Simulation summary

formula  system  theory  remark  result
non-crystalline In-Zn oxide of metal composition In:Zn = 1:2  Zn atom (bonded to 4 O; 3.78 Å from the defect) at an O vacancy (charge 0; the missing O was bonded to 3 In and 2 Zn; nearest metals Zn at 1.6 Å, In at 1.9 Å, In at 2.4 Å, Zn at 2.4 Å and In at 2.7 Å)  LAK on r2SCAN geometries  such values missed their lab check; a learned potential made the glass; includes a lasting rearrangement of the glass  zinc-67 quadrupolar coupling C_Q -14.0 MHz
non-crystalline Ga-Zn oxide of metal composition Ga:Zn = 1:5  Zn atom (bonded to 4 O at 1.90 to 2.03 Å), defect-free, quenched sample 3  r2SCAN meta-GGA  such values missed their lab check; a learned potential made the glass  zinc-67 quadrupolar coupling C_Q -19.8 MHz; quadrupolar asymmetry 0.27